First-principles data

r2SCAN on r2SCAN+rVV10 geometries gives a surface Mo atom (bonded to H and 10 Mo; level with the adsorbate-free surface's top heavy atom; one of 2 alike) beside reacted PhSH (split into C6H5S (on Mo) and H (on Mo)) on bare Mo(110) (coverage 0.89 per nm²) (remark: other products may be lower) a Bader charge of Mo (ground state) of 0.09 e and a Bader charge of Mo (with the core hole, counting its charge) of -0.35 e.